rhombohedral Ni6Pt(11-20) (R-3m), film thickness 3.8 Å by r²SCAN -> magnetization M 0.76 Bohr magnetons per atom
V5Mn6Ge (Cmmm), (010) surface, 6.0 Å film by r²SCAN (remark: doubtful) -> magnetization M 0.52 Bohr magnetons per atom
tetragonal Fe2ErSi2(100) (I4/mmm), film thickness 3.9 Å by GGA-PBEsol (remark: doubtful) -> magnetization M 1.17 Bohr magnetons per atom
tetragonal AlFeMn (P4/nmm) by r²SCAN -> magnetization M 1.93 Bohr magnetons per atom